DFT results

With PBEsol on r²SCAN+rVV10 geometries, we obtain for an MFM capacitor at V = 0 (film: Pca21 ZrO$_2$ (001), both electrodes: Mo (110)) (8 cation planes thick, bcc Mo strained to fit the film, abrupt single-domain model, polarization counted from cubic fluorite, with 1/2 H added for each outermost cation at its top interface, polarized away from the top interface) (remark: not checked against measurements) a change in the top electron barrier on going from the stoichiometric to the off-stoichiometric interface of 0.13 eV.
With TASK on r²SCAN+rVV10 geometries, we obtain for an MFM capacitor at V = 0 (film: Pca21 Hf$_{0.5}$Zr$_{0.5}$O$_2$ (001), both electrodes: W (110)) (8 cation planes thick, ordered alloy, bcc W strained to fit the film, abrupt single-domain model, polarization counted from cubic fluorite, with Sr in place of all the outermost cations and 1 O removed for each outermost cation at its top interface, polarized away from the top interface) (remark: not checked against measurements) a change in the top electron barrier on going from the stoichiometric to the off-stoichiometric interface of -0.60 eV.